Computed values

When β-Sr2SiO4 [P21/c] (face: (0 0 1), atoms: as cut) is calculated with a search for surface states (r2SCAN), the calculated total in-gap energy width of surface states is 2.65 eV, the calculated intrusion of filled surface bands into the bulk gap is 0.47 eV and the calculated band gap narrowing due to unoccupied surface states is 2.18 eV.

We ran a search for surface states (r2SCAN) on HfO₈W₂ [#15] (face: (0 0 1)) (remark: may differ on a face or cut of like energy) and found that its calculated total in-gap energy width of surface states is 0.32 eV, its calculated intrusion of filled surface bands into the bulk gap is 0.32 eV and its calculated band gap narrowing due to unoccupied surface states is 0.00 eV.

When Cd₂Se₃Zn [#9] is calculated with a search for surface states (r2SCAN+rVV10) (remark: may differ on a face or cut of like energy), the calculated total in-gap energy width of surface states is 0.00 eV, the calculated intrusion of filled surface bands into the bulk gap is 0.00 eV and the calculated band gap narrowing due to unoccupied surface states is 0.00 eV.

We ran a search for surface states (r2SCAN) on CdGeN₂ [#33] (face: (0 1 0)) (remark: may differ on a face or cut of like energy) and found that its calculated total in-gap energy width of surface states is 0.21 eV, its calculated intrusion of filled surface bands into the bulk gap is 0.21 eV and its calculated band gap narrowing due to unoccupied surface states is 0.00 eV.

We ran a search for surface states (r2SCAN) on Ca₂CdP₂ [#36] (face: (1 3 0), atoms: as cut) and found that its calculated total in-gap energy width of surface states is 0.56 eV, its calculated intrusion of filled surface bands into the bulk gap is 0.00 eV and its calculated band gap narrowing due to unoccupied surface states is 0.56 eV.

We ran a search for surface states (r2SCAN) on BaNd2ZnO5 [I4/mcm] (face: (1 1 2), atoms: as cut) (remark: 4f levels left out) and found that its calculated total in-gap energy width of surface states is 1.96 eV, its calculated intrusion of filled surface bands into the bulk gap is 1.26 eV and its calculated band gap narrowing due to unoccupied surface states is 0.70 eV.

When O₇Sc₂Ti₂ [#12] (face: (1 1 1), atoms: as cut) is calculated with a search for surface states (r2SCAN), the calculated total in-gap energy width of surface states is 1.40 eV, the calculated intrusion of filled surface bands into the bulk gap is 0.60 eV and the calculated band gap narrowing due to unoccupied surface states is 0.80 eV.

We ran a search for surface states (r2SCAN+rVV10) on Ag₂MgSiTe₄ [#82] (remark: a learned potential puts a cut that couldn't be used 0.07 J/m² lower) and found that its calculated total in-gap energy width of surface states is 0.48 eV, its calculated intrusion of filled surface bands into the bulk gap is 0.26 eV and its calculated band gap narrowing due to unoccupied surface states is 0.22 eV.

We ran a search for surface states (r2SCAN) on O₈SnTi₃ [#71] (remark: may differ on a face or cut of like energy) and found that its calculated total in-gap energy width of surface states is 0.36 eV, its calculated intrusion of filled surface bands into the bulk gap is 0.00 eV and its calculated band gap narrowing due to unoccupied surface states is 0.36 eV.

We ran a search for surface states (r2SCAN) on CaO₆SnTi₂ [#31] (remark: may differ on a face or cut of like energy) and found that its calculated total in-gap energy width of surface states is 0.00 eV, its calculated intrusion of filled surface bands into the bulk gap is 0.00 eV and its calculated band gap narrowing due to unoccupied surface states is 0.00 eV.

When antiperovskite Mg₃NSb (face: (3 1 0)) is calculated with a search for surface states (r2SCAN), the calculated total in-gap energy width of surface states is 0.37 eV, the calculated intrusion of filled surface bands into the bulk gap is 0.26 eV and the calculated band gap narrowing due to unoccupied surface states is 0.11 eV.

We ran a search for surface states (r2SCAN) on LuInO3 [Ibca] and found that its calculated total in-gap energy width of surface states is 0.32 eV, its calculated intrusion of filled surface bands into the bulk gap is 0.32 eV and its calculated band gap narrowing due to unoccupied surface states is 0.00 eV.

When CdIn₄SSb₄ [#44] is calculated with a search for surface states (r2SCAN+rVV10) (remark: may differ on a face or cut of like energy; a narrow gap among heavy atoms, without spin-orbit coupling), the calculated total in-gap energy width of surface states is 0.00 eV, the calculated intrusion of filled surface bands into the bulk gap is 0.00 eV and the calculated band gap narrowing due to unoccupied surface states is 0.00 eV.

When rhombohedral Al₄C₃ (face: (1 1 0)) is calculated with a search for surface states (r2SCAN), the calculated total in-gap energy width of surface states is 0.45 eV, the calculated intrusion of filled surface bands into the bulk gap is 0.00 eV and the calculated band gap narrowing due to unoccupied surface states is 0.45 eV.

We ran a search for surface states (r2SCAN) on LaTe₃Y [#70] (remark: may differ on a face or cut of like energy) and found that its calculated total in-gap energy width of surface states is 0.03 eV, its calculated intrusion of filled surface bands into the bulk gap is 0.03 eV and its calculated band gap narrowing due to unoccupied surface states is 0.00 eV.

We ran a search for surface states (r2SCAN+U+rVV10) on 3R-CuFeO₂ (face: (0 1 2)) and found that its calculated total in-gap energy width of surface states is 0.10 eV, its calculated intrusion of filled surface bands into the bulk gap is 0.10 eV and its calculated band gap narrowing due to unoccupied surface states is 0.00 eV.